Simulation summary

## Pt4GeSn (space group P-6m2)
PET-MAD-S 1.6 (machine-learned potential) results
remark: without LO-TO splitting
highest-frequency Γ mode without LO–TO splitting: 221 1/cm

## orthorhombic AlCu (space group Pmmn), +2.4% biaxial strain in the (010) plane
PET-MAD-S 1.6 (machine-learned potential) results
remark: without LO-TO splitting
highest-frequency Γ mode without LO–TO splitting: 324 1/cm